DFT results

At the r²SCAN level, Hg7STe6 (space group R-3m) (remark: doubtful) shows a density of electronic states g(E) within roughly 0.4 eV on either side of the Fermi level of 0.457 states/eV per atom. At the HISS level, Zr2MoAu (space group Fm-3m) (+3% biaxial strain in the (001) plane) (remark: without LO-TO splitting) shows a highest phonon wavenumber at q = 0 (without LO–TO splitting) of 210 cm^-1. According to r²SCAN, Li2PbGeS4 (space group I-42m) has an average volume per atom of 20.9 A^3/atom. At the B1WC level, beryllium peroxide (space group Pa-3) (-1% isotropic strain within the (001) plane) shows a calculated smallest direct gap of 6.384 eV. At the HSE level, Zr2V3Al (space group R-3m) (remark: doubtful: it includes the strain energy of another functional's geometry) shows an enthalpy of formation of -0.10 eV/atom. At the HSE level, BaCo2C2 (space group I4/mmm) shows a density of electronic states g(E) within roughly 0.2 eV on either side of the Fermi level of 0.148 states/eV per atom, a G_Hill of 87.97 GPa, an E_VRH of 218.8 GPa, an elastic stiffness coefficient c11 of 324.4 GPa, an elastic stiffness coefficient c12 of 107.7 GPa and an elastic stiffness coefficient c13 of 57.52 GPa. According to AM05, CaNiCu2 (space group R3m) has an average volume per atom of 17.1 A^3/atom. According to HSE, ε-tetramanganese nitride (uniaxially strained by +1% along [001]) has a density of electronic states g(E) within roughly 0.2 eV on either side of the Fermi level of 0.536 states/eV per atom, a spin polarisation of the electronic states near the Fermi level of -82.61 %, a max. atomic spin moment ms of 4.202 μ_B, a strain-induced change in total energy of 0.270 meV atom⁻¹ and an axial stress under uniaxial loading (tensile positive) of 0.553 GPa. Experimentally, unstrained Mn4N (Pm-3m) has an ordered moment of 0.9 μB (for Mn, face-centre Mn site, antiparallel to corner Mn). According to r²SCAN, MgZnTe2 (space group P-4m2) has an average volume per atom of 31.1 A^3/atom. According to GGA-PBEsol, ZrPd5Ga (space group P4/mmm) (remark: without LO-TO splitting) has a highest phonon wavenumber at q = 0 (without LO–TO splitting) of 252 cm^-1. At the r²SCAN level, ScCoNiB2 (space group I-4m2) shows an average volume per atom of 10.0 A^3/atom. According to WC, MgNiPdAl (space group I4/mmm) has a density of electronic states g(E) within roughly 0.4 eV on either side of the Fermi level of 0.438 states/eV per atom.